Simulation summary

formula; system; theory; remark; result
the reaction Al(CH3)2I* → Al(CH3)I* + CH3* on Al-terminated Al3Ta(110); -; RPBE//rev-vdW-DF2; this method puts whole depositions too far uphill; reaction energy (each species adsorbed separately) 0.07 eV
methyl-terminated amorphous SiO2 with residual OH (2.8 Si-CH3 and 1.4 OH per nm²), a model of SiOCH; "reaction BuPO3H2 → O2P(OH)Bu* + H* (by O-H scission, opening one of the surface's Si-O bonds; BuPO3H2 = butylphosphonic acid), 1.45 nm² supercell"; r2SCAN+rVV10; "not checked against measurements; one patch of a glass that a learned potential made; the slab may have a lower form"; reaction energy (from the separated reactants to the adsorbed products) -0.59 eV